DFT results

zinc-blende GaAs (space group F-43m), interstitial As, charge 0, spin 1/2, about Cs symmetry, nucleus: As with 1 As at 2.38 Å and 3 Ga at 2.38 to 2.59 Å, part of the defect, 2.38 Å from the atom with the most spin by r2SCAN on HSE06 geometries (remark: the isotropic part lacks core polarization; in a test radical the isotropic part was over 25% off the all-electron value) => isotropic hyperfine coupling to arsenic-75 -17.9 MHz, axial component T of the As-75 hyperfine tensor (A∥ = a_iso + 2T) 87.4 MHz